Simulation summary

compound	space group	case	method	result
Li₂CaGeSe₄	I-42m	-	DFT-PBEsol	hole effective mass mh* harmonically averaged over directions 0.510 m_e; Hill-averaged shear modulus GH 16.74 GPa; Young's modulus (Voigt–Reuss–Hill average) 43.70 GPa; elastic modulus C11 68.33 GPa; elastic modulus C12 17.56 GPa
Cu₃AuS₂	R32	+4.5% strain along the [0001] axis, no transverse cell relaxation	DFT-PBEsol	hole effective mass mh* harmonically averaged over directions 1.574 m_e; E_strained − E_unstrained 7.360 meV/atom; uniaxial stress σ (positive in tension) 2.716 GPa